| compound | space group | theory | E_mix (ref. Ga3AlN4 and In3AlN4, both Pmc21) [meV atom⁻¹] |
|---|---|---|---|
| Al2GaIn5N8 | Pm | DFT (LDA) | 12.42 |